| crystal | symmetry | case | functional | remark | result |
|---|---|---|---|---|---|
| BaAg₂GeS₄ | I222 | - | DFT-HSE06 | - | theoretical least direct gap 1.75 eV |
| (011) TaCuAl surface | Amm2 | - | DFT-r2SCAN | - | surface energy 2.39 J/m² |
| Li₅Ti₂V₃O₁₀ | P1̄ | - | r2SCAN+U | - | free path beyond which half of the heat is carried at 300 K by the Boltzmann equation in r2SCAN+U 28.4 nm; share of the heat-carrying phonons' scattering that is by four-phonon collisions in r2SCAN+U at 300 K 8.09 % |
| Ga₄SnSb₂Se | I4̄ | - | r2SCAN+rVV10 | - | bulk modulus 53 GPa |
| ZrV₃O₉ | C2/c | - | a symmetry test for piezoelectricity | - | largest coupling of a longitudinal thickness vibration 0.0 %; largest longitudinal piezoelectric strain coefficient 0.0 pC/N; size of the longitudinal piezoelectric coefficient d along c 0.0 pC/N; largest longitudinal piezoelectric stress coefficient 0.00 C/m²; largest transverse coefficient e31,f of a clamped film 0.00 C/m²; largest longitudinal piezoelectric voltage coefficient 0.0 mV m/N |
| (0001) LiSc₃Rh₄ surface | R3̄m | - | DFT-r2SCAN | - | work function 3.39 eV |
| V₂Mn₃Al | P3̄m1 | - | DFT-r2SCAN | - | volume 13.6 Å³ per atom |
| Bi3SbO7 | P-1 | - | DFT-r2SCAN | - | bulk modulus 83 GPa |
| Mn₂Pt₅Ga | Pbam | - | DFT-r2SCAN | - | density 16.13 g/cm³; energy above competing phases -29 meV/atom; cohesive energy 5.36 eV/atom; states at Fermi level 0.36 per eV per atom |
| CaGdAlO4 | Aem2 | - | DFT-r2SCAN | - | energy of formation -3.47 eV per atom |
| Cd₄BeS₅ | I4̄ | - | DFT-HSE06 | - | lattice thermal conductivity in its best direction at 300 K by the Boltzmann equation in HSE06 7.04 W/(m K) |
| ThSb2 | P4/nmm | - | r2SCAN+rVV10 | - | net moment 0.00 μB per atom |
| Sc₄TiN₅ | I4/m | spin-orbit: if heavy | r2SCAN with the coupling to phonons | - | Sommerfeld coefficient γ in r2SCAN, with any correction for spin-orbit coupling 5.35 mJ/(mol K²) |
| chalcopyrite ZnGeAs2 | I-42d | - | AMSET without the carriers' screening of phonons (r2SCAN's bands fitted to HSE06's, with spin-orbit coupling) | - | mobility of electrons at 300 K by AMSET 11117 cm²/(V s); Seebeck coefficient with 10¹⁹ electrons per cm³ at 300 K by AMSET -62 μV/K; mobility of electrons at 300 K by AMSET along the second-best axis 10201 cm²/(V s); rate at which polar phonons scatter electrons in the pure crystal at 300 K 2.1 per ps; share of polar phonons in the pure crystal's scattering of electrons at 300 K 90 %; conductivity with 10¹⁹ electrons per cm³ at 300 K by AMSET 2323 S/cm |
| Y3ScO6 | R-3 | (11-23) surface | DFT-r2SCAN | - | surface energy 1.40 J/m² |
| (001) Sr₂CdP₂ surface | Cmc2₁ | - | r2SCAN+rVV10 | may be polar | surface energy 0.95 J/m² |
| Ba2InO3Cl | P4/nmm | temperature: 300 | derived from AMSET without the carriers' screening of phonons (r2SCAN's bands fitted to HSE06's, with spin-orbit coupling), and from the phonons' Boltzmann equation (r2SCAN) | - | peak figure of merit with holes at 600 K for the lattice scaled from 300 K 0.088 |
| ordered GeSe₀.₅S₀.₅ | Pmc2₁ | - | Boltzmann equation in r2SCAN+rVV10 | - | share of the lattice thermal conductivity that is tunnelling between modes at 300 K by the Boltzmann equation in r2SCAN 3.00 %; ratio of the best direction's lattice thermal conductivity to the worst's at 300 K by the Boltzmann equation in r2SCAN 6.00; lattice thermal conductivity in its worst direction at 300 K by the Boltzmann equation in r2SCAN 1.59 W/(m K); mean width of the phonons, as a share of their frequency, at 300 K by the Boltzmann equation in r2SCAN 1.20 %; mean lattice thermal conductivity at 300 K by the Boltzmann equation in r2SCAN 4.83 W/(m K) |
| Mg2GaSbN4 | Pc | (010) surface | r2SCAN+rVV10 | - | ionization potential 5.35 eV |
| YScS₃ | Pnma | - | DFT-r2SCAN | - | electrons' distance to the next band at their edge 0.00 eV; holes' least distance to the next band, among the states near their edge 0.10 eV; hole mass in the lightest direction 0.29 mₑ; hole mass in the heaviest direction 2.03 mₑ; distance from the holes' edge to the other spin's 0.00 eV; holes' distance to the next band at their edge 0.17 eV |
| BiInTa2O8 | P-1 | - | DFT-r2SCAN | - | net moment 0.00 μB per atom |
| Sc2GeTe4 | C2/m | - | DFT-HSE06 | - | lattice thermal conductivity along a at 300 K by the Boltzmann equation in HSE06 0.78 W/(m K); lattice thermal conductivity along b at 300 K by the Boltzmann equation in HSE06 1.04 W/(m K); lattice thermal conductivity along c at 300 K by the Boltzmann equation in HSE06 0.84 W/(m K); free path beyond which half of the heat is carried at 300 K by the Boltzmann equation in HSE06 7.9 nm; mean lattice thermal conductivity with one isotope of each element at 300 K by the Boltzmann equation in HSE06 0.89 W/(m K); share of the heat-carrying phonons' scattering that is by four-phonon collisions in HSE06 at 300 K 16.25 % |
| (112) BaAg₂Sn₂ surface | I4/mmm | - | r2SCAN+rVV10 | - | surface energy 0.81 J/m² |
| murdochite-type Ni₆MnO₈ | Fm3̄m | - | r2SCAN+U | - | free path beyond which half of the heat is carried at 300 K by the Boltzmann equation in r2SCAN+U 119.3 nm; share of the heat-carrying phonons' scattering that is by four-phonon collisions at 300 K by the Boltzmann equation in r2SCAN+U 5.2 %; share of the lattice thermal conductivity in r2SCAN+U at 300 K that is left in grains of 50 nm 37.4 % |